CrHf3C2N2 (space group P4mm) ((001) plane strained biaxially by +1%, remaining dimensions unchanged) was studied in DFT-PBE, where its total magnetic moment per atom equals 0.36 μB/atom.
Within DFT-r2SCAN, PbRuO3 (space group Pm-3m) (on the lattice of BaRuO3) is found to have a total magnetic moment per atom of 0.46 μB/atom.
NiBrI (space group R3m) was studied in rev-vdW-DF2, where its total magnetic moment per atom equals 0.00 μB/atom.
Within PBE+U, FeMnK2F6 (space group P2_1/m) is found to have a total magnetic moment per atom of 0.00 μB/atom.